{"compound": "(051) Li6Nb4Mn5H30 surface", "space_group": "#44", "method": "r²SCAN", "surface energy [J/m²]": 0.78}
{"compound": "(10-12) Sr2AgHgSnBi surface", "space_group": "#156", "method": "r2SCAN+rVV10", "remark": "perhaps lowered by a distortion", "surface energy [J/m²]": 0.75}
{"compound": "(10-1) Be2GaAl5Si2N10 surface", "space_group": "#4", "method": "r²SCAN", "surface energy [J/m²]": 1.98}
{"compound": "ZrMn2Fe6", "space_group": "I41/amd", "system": "(103) surface", "method": "r²SCAN", "surface energy [J/m²]": 2.27}
{"compound": "NaFe4In2SbO12", "space_group": "R3", "system": "(11-20) surface", "method": "r2SCAN+U", "surface energy [J/m²]": 1.34}
{"compound": "(311) Hf2Ta2HgSi surface", "space_group": "#22", "method": "r²SCAN", "surface energy [J/m²]": 2.05}
{"compound": "(21-30) Nb2Mn3Al surface", "space_group": "#194", "method": "r²SCAN", "surface energy [J/m²]": 2.32}
{"compound": "Sm2MoMn3Ge4", "space_group": "P-4m2", "system": "(102) surface", "method": "r²SCAN", "surface energy [J/m²]": 1.43}